Computed values

Q: What does harmonic transition-state theory on optB88-vdW//rev-vdW-DF2 give for RuCl4* dissociation to RuCl3* + Cl* at the (0001) surface of ruthenium (remark: the same calculation in rev-vdW-DF2 missed its lab check on barriers; it probably has a faster way to split; further bonds break past the saddle)?
A: The decadic logarithm of the forward rate coefficient in s⁻¹ at 200 °C is 10.3, the decadic logarithm of the forward rate coefficient in s⁻¹ at 300 °C is 10.8, the decadic logarithm of the forward rate coefficient in s⁻¹ at 400 °C is 11.1, the log10 of the reverse rate coefficient in s⁻¹ per surface site at 300 °C, for unit coverages of the reacting species is 9.2 and the log10 of the reactive sticking coefficient at 300 °C is 0.0.

Task: estimate the harmonic transition-state theory on rev-vdW-DF2 result for the reaction Al(CH2CHCH2)(N(CH3)2)* → Al(N(CH3)2)* + CH2CHCH2* on Al/Ni-terminated NiAl(110) (remark: this method missed its lab check on barriers).
Answer: decadic logarithm of the forward rate coefficient in s⁻¹ at 200 °C 3.8, decadic logarithm of the forward rate coefficient in s⁻¹ at 300 °C 5.5, decadic logarithm of the forward rate coefficient in s⁻¹ at 400 °C 6.6 and log10 of the reverse rate coefficient in s⁻¹ per surface site at 300 °C, for unit coverages of the reacting species 9.5

Task: estimate the harmonic transition-state theory on rev-vdW-DF2 result for the reaction H2* → 2 H* on Rh(111) precovered with 2.5 (EtCp) per nm² (1.57 nm² cell) (remark: this method missed its lab check on clean surfaces' barriers; an adsorbed state may be short-lived; it may split as it lands).
Answer: decadic logarithm of the forward rate coefficient in s⁻¹ at 200 °C 11.3, decadic logarithm of the forward rate coefficient in s⁻¹ at 300 °C 11.2 and decadic logarithm of the forward rate coefficient in s⁻¹ at 400 °C 11.1

Q: What does harmonic transition-state theory on r²SCAN+rVV10//rev-vdW-DF2 give for the surface reaction cyclo[C(CH3)CH2CH2CHCHCH](ads) → cyclo[C(CH3)CH2CHCHCHCH](ads) + H(ads) on Mo(110) (remark: the same calculation in rev-vdW-DF2 missed its lab check on barriers)?
A: The decadic logarithm of the forward rate coefficient in s⁻¹ at 200 °C is 11.1, the decadic logarithm of the forward rate coefficient in s⁻¹ at 300 °C is 11.5, the decadic logarithm of the forward rate coefficient in s⁻¹ at 400 °C is 11.8, the log10 of the reverse rate coefficient in s⁻¹ per surface site at 300 °C, for unit coverages of the reacting species is 4.4 and the log10 of the reactive sticking coefficient at 300 °C is 0.0.

Q: What does harmonic transition-state theory on optB88-vdW//rev-vdW-DF2 give for the dissociation of SiH2N(C(CH3)(NCH(CH3)2))(CH(CH3)2)* into SiHN(C(CH3)(NCH(CH3)2))(CH(CH3)2)* and H* on Co/Si-terminated CoSi2(110) (remark: the same calculation in rev-vdW-DF2 missed its lab check on barriers)?
A: The decadic logarithm of the forward rate coefficient in s⁻¹ at 200 °C is 11.2, the decadic logarithm of the forward rate coefficient in s⁻¹ at 300 °C is 11.7, the decadic logarithm of the forward rate coefficient in s⁻¹ at 400 °C is 12.0 and the log10 of the reverse rate coefficient in s⁻¹ per surface site at 300 °C, for unit coverages of the reacting species is 11.2.

Q: What does harmonic transition-state theory on rev-vdW-DF2 give for CH2CH* dissociation to C2H2* + H* at the (111) surface of iridium (remark: this method missed its lab check on barriers)?
A: The decadic logarithm of the forward rate coefficient in s⁻¹ at 200 °C is 10.6, the decadic logarithm of the forward rate coefficient in s⁻¹ at 300 °C is 11.1, the decadic logarithm of the forward rate coefficient in s⁻¹ at 400 °C is 11.4 and the log10 of the reverse rate coefficient in s⁻¹ per surface site at 300 °C, for unit coverages of the reacting species is 6.9.

Task: estimate the harmonic transition-state theory on optB88-vdW//rev-vdW-DF2 result for the reaction WF* → W* + F* on Si-terminated tetragonal WSi2(112) (remark: the same calculation in rev-vdW-DF2 missed its lab check on barriers).
Answer: decadic logarithm of the forward rate coefficient in s⁻¹ at 200 °C 1.3, decadic logarithm of the forward rate coefficient in s⁻¹ at 300 °C 3.3, decadic logarithm of the forward rate coefficient in s⁻¹ at 400 °C 4.6 and log10 of the reverse rate coefficient in s⁻¹ per surface site at 300 °C, for unit coverages of the reacting species 7.7

Q: What does harmonic transition-state theory on r²SCAN+rVV10//rev-vdW-DF2 give for the reaction ScBr3* + H* → ScBr2* + HBr* on Al/Sc-terminated Al3Sc(111) (remark: the same calculation in rev-vdW-DF2 missed its lab check on barriers; no saddle, and the path may rise further)?
A: The log10 of the forward rate constant in s⁻¹ at 200 °C, per site at unit coverages is -14.6, the log10 of the forward rate constant in s⁻¹ at 300 °C, per site at unit coverages is -9.4 and the log10 of the forward rate constant in s⁻¹ at 400 °C, per site at unit coverages is -5.8.